DFT results

When Cl-adsorbed Si(100) (θ = 1.7 Cl/nm², clean starting surface: p(2×2), buckled dimers) (surface unit cell of 1.18 nm²) is calculated with r²SCAN+rVV10, the number of cleaved back bonds in the supercell is 0.0. We ran r²SCAN+rVV10 on a rearranged form of amorphous SiO2 with OH, after replacing 2.8 OH per nm² by F (1.45 nm² cell) (remark: one patch of a glass that a learned potential made) and found that its number of cleaved back bonds in the supercell is 0.0. When initially bare Cu(111), after adsorbing 18.2 S per nm² (0.66 nm² cell) is calculated with r²SCAN+rVV10 (remark: a rebuilt layer, which a real surface needn't reach), the number of cleaved back bonds in the supercell is 61. When initially clean Al(111) after adsorption of 1.2 Cl atoms per nm² (surface unit cell of 0.83 nm²) is calculated with r²SCAN+rVV10, the number of cleaved back bonds in the supercell is 0.0. When initially bare NiAl(110), after adsorbing 13.0 Br per nm² (0.92 nm² cell) is calculated with r²SCAN+rVV10 (remark: a rebuilt layer, which a real surface needn't reach), the number of cleaved back bonds in the supercell is 12. We ran r²SCAN+rVV10 on fluorinated wurtzite ZnO(0001) (5.6 bridging F/nm²) after substitution of 5.5 O/nm² by 2 F each (surface unit cell of 1.08 nm²) (remark: the polar slab has an unscreened field) and found that its number of cleaved back bonds in the supercell is 0.0. We ran r²SCAN+rVV10 on an amorphous HfO2 surface with a starting OH density of 6.7 nm⁻², of which 0.8 nm⁻² has been replaced by fluorine (surface unit cell of 1.20 nm²) (remark: one patch of a glass that a learned potential made) and found that its number of cleaved back bonds in the supercell is 0.0. We ran r²SCAN+rVV10 on initially bare W(110), after adsorbing 21.2 O per nm² (0.85 nm² cell) (remark: a rebuilt layer, which a real surface needn't reach; this coverage is unstable against its neighbours, or a lower structure was missed) and found that its number of cleaved back bonds in the supercell is 10. When HF-dosed fluorinated α-Al2O3(0001), 15.3 bridging F/nm² before dosing and 4.4 HF/nm² adsorbed (surface unit cell of 1.37 nm²) is calculated with r²SCAN+rVV10 (remark: a rebuilt layer, which a real surface needn't reach), the number of cleaved back bonds in the supercell is 6. When H-adsorbed AlN(10-10) (θ = 8.6 H/nm², initially adsorbate-free surface) (surface unit cell of 0.93 nm²) is calculated with r²SCAN+rVV10, the number of cleaved back bonds in the supercell is 0.0. When hydroxylated monoclinic ZrO2(-111) with 4.5×10¹⁴ bridging OH/cm², after adsorbing 1.5×10¹⁴ HF/cm² (surface unit cell of 1.33 nm²) is calculated with r²SCAN+rVV10 (remark: a rebuilt layer, which a real surface needn't reach), the number of cleaved back bonds in the supercell is 2. When a rearranged form of amorphous Si3N4 with F and NH, after replacing 2.6 N per nm² by 3 F each (surface unit cell of 1.16 nm²) is calculated with r²SCAN+rVV10 (remark: a rebuilt layer, which a real surface needn't reach; one patch of a glass that a learned potential made), the number of cleaved back bonds in the supercell is 2. We ran r²SCAN+rVV10 on Br-adsorbed TiN(100) (θ = 11.2 Br/nm², initially adsorbate-free surface) (surface unit cell of 0.71 nm²) (remark: a rebuilt layer, which a real surface needn't reach) and found that its number of cleaved back bonds in the supercell is 5. We ran r²SCAN+rVV10 on initially clean Mo(110) after adsorption of 4.8 H atoms per nm² (surface unit cell of 0.84 nm²) and found that its number of cleaved back bonds in the supercell is 0.0. When fluorinated MgO(111), with 13.1 bridging F per nm², after replacing 4.4 O per nm² by 2 F each (0.92 nm² cell) is calculated with r²SCAN+rVV10 (remark: a rebuilt layer, which a real surface needn't reach), the number of cleaved back bonds in the supercell is 4. We ran r²SCAN+rVV10 on hydroxylated bixbyite In2O3 (111) surface, bridging OH density 3.4 nm⁻², following replacement of 3.4 OH nm⁻² by Br (surface unit cell of 1.78 nm²) and found that its number of cleaved back bonds in the supercell is 0.0. We ran r²SCAN+rVV10 on 4H-SiC(0001), with one H on each top Si atom, after replacing 3.1 H per nm² by F (surface unit cell of 0.98 nm²) (remark: on the hexagonally stacked one of this polytype's two terraces) and found that its number of cleaved back bonds in the supercell is 0.0. When initially clean Ir(111) after adsorption of 7.9 N atoms per nm² (surface unit cell of 0.76 nm²) is calculated with r²SCAN+rVV10, the number of cleaved back bonds in the supercell is 0.0. When the structure obtained from a monolayer of MoS2 by exchanging 11.5 S/nm² for 2 O apiece (surface unit cell of 1.40 nm²) is calculated with r²SCAN+rVV10 (remark: a rebuilt layer, which a real surface needn't reach), the number of cleaved back bonds in the supercell is 24. We ran r²SCAN+rVV10 on the initially bare NiSi(010) surface (Pnma, shortest axis b) at an adsorbed Br coverage of 7.1 nm⁻² (surface unit cell of 1.13 nm²) (remark: a rebuilt layer, which a real surface needn't reach; the starting surface has a lower form) and found that its number of cleaved back bonds in the supercell is 4. We ran r²SCAN+rVV10 on the hydroxylated anatase TiO2(001) surface bearing 4.7 terminal OH/nm², after 3.1 OH/nm² were substituted by F (surface unit cell of 1.28 nm²) (remark: a rebuilt layer, which a real surface needn't reach) and found that its number of cleaved back bonds in the supercell is 1. We ran r²SCAN+rVV10 on initially clean Ru(0001) after adsorption of 7.9 Br atoms per nm² (surface unit cell of 0.76 nm²) and found that its number of cleaved back bonds in the supercell is 0.0. When initially bare amorphous-phase InGaZnO4 with 3.4 × 10¹⁴ S atoms/cm² incorporated in place of O (surface unit cell of 1.16 nm²) is calculated with r²SCAN+rVV10 (remark: one patch of a glass that a learned potential made), the number of cleaved back bonds in the supercell is 0.0. We ran r²SCAN+rVV10 on Si0.5Ge0.5(100)-(2×1), one H on each dimer atom, with 1.6 H nm⁻² subsequently substituted by Br (surface unit cell of 1.23 nm²) (remark: one random arrangement of the alloy) and found that its number of cleaved back bonds in the supercell is 0.0. We ran r²SCAN+rVV10 on initially bare Pt(111), after adsorbing 7.5 Br per nm² (0.80 nm² cell) (remark: a rebuilt layer, which a real surface needn't reach; r2SCAN+rVV10's magnetism here may be an artefact) and found that its number of cleaved back bonds in the supercell is 9.